Computed values

| Compound | Case | Theory | Remark | Result |
|---|---|---|---|---|
| 5-cation-layer free-standing (111) slab of cubic P4̄3m HfO₂ | adsorbates: none, symmetry: constrained | PBEsol on r²SCAN+rVV10 geometries | not checked against measurements; keeps its phase only while its symmetry is held | specific surface energy (mean of both faces) 1.18 J/m²; ΔE vs. bulk monoclinic (P21/c) 481.8 meV per cation; unsigned vacuum potential jump ΔV_vac between opposite faces 0.05 eV |
| amorphous In-Ga-Zn oxide (In:Ga:Zn = 1:3:2) | In atom (neighbours O at 1.96, 2.08, 2.10 and 2.14 Å; nearest metal Ga at 3.14 Å; 2.45 Å from the defect) at an O vacancy (charge +2; the missing O was bonded to 1 In, 1 Ga and 2 Zn; nearest metals In at 2.4 Å, Zn at 2.5 Å, Zn at 2.8 Å, Ga at 3.0 Å and Ga at 3.3 Å) | LAK ΔSCF on r²SCAN geometries | not checked against measurements; a learned potential made the glass; without the cell's charged background, about 0.2 eV higher per unit of positive charge | In 3d core-level binding energy shift relative to the In average in the defect-free film 0.22 eV |